{"formula": "ordered Sr0.5Ca0.5Ga2", "sg": "No. 216", "xc": "GGA-PBEsol", "remark": "doubtful", "density of states within about 0.4 eV of the Fermi level [states/eV per atom]": 0.537}
{"formula": "InGa2NAs2", "sg": "No. 1", "xc": "mBEEF", "density of states within about 0.4 eV of the Fermi level [states/eV per atom]": 0.062}
{"formula": "ZrPtAl", "sg": "No. 190", "xc": "HSE03", "density of states within about 0.4 eV of the Fermi level [states/eV per atom]": 0.338}
{"formula": "A15 Nb3Sn", "case": "silicon-for-tin substitution, 1 in 8", "xc": "MS2", "density of states within about 0.4 eV of the Fermi level [states/eV per atom]": 1.083}
{"formula": "L12 Fe3Ga", "sg": "No. 221", "case": "vanadium-for-iron substitution, 1 in 24", "xc": "GAM", "remark": "doubtful", "density of states within about 0.4 eV of the Fermi level [states/eV per atom]": 0.645, "spin polarisation near the Fermi level [%]": -38.42, "net spin moment of the cell [μB]": 54.47, "largest spin moment on one atom [μB]": 2.577}
{"formula": "Zr3IrN", "sg": "Cmcm", "case": "neutral Zr vacancy (14-fold site), 30-atom cell", "xc": "r²SCAN", "density of states within about 0.4 eV of the Fermi level [states/eV per atom]": 0.629}
{"formula": "VFe2Zn3", "sg": "P4/mmm", "xc": "HSE", "density of states within about 0.4 eV of the Fermi level [states/eV per atom]": 0.414, "spin polarisation near the Fermi level [%]": -31.54, "largest spin moment on one atom [μB]": 3.186}
{"formula": "SrCa5Ag6", "sg": "No. 10", "case": "neutral strontium on the calcium site (site 2 of 3), 24-atom cell", "xc": "GGA-PBEsol", "density of states within about 0.4 eV of the Fermi level [states/eV per atom]": 0.672}